formula & case & theory & remark & orders of magnitude by which uptake on Mo(110) is faster than on SiO2 at 150 °C & orders of magnitude by which uptake on Mo(110) is faster than on SiO2 at 250 °C & orders of magnitude by which uptake on Mo(110) is faster than on SiO2 at 350 °C \\
\hline
bare Mo(110) as against amorphous SiO2 with 4.1 × 10¹⁴ OH/cm² & initial uptake of AlCl3 with no inhibitor, at 10 Pa precursor & transition-state theory on r2SCAN+rVV10 (no better than guessing on published processes) & this method missed its lab check on sticking probabilities; first steps on ideal surfaces, not a film's selectivity; one patch of a glass that a learned potential made; the reference surface relaxed to a lower form; the slab has a lower form; this approach missed its lab check on selectivity; uptake on Mo(110) may be too high; uptake on SiO2 may be too high & 0.0 & 0.0 & 0.0 \\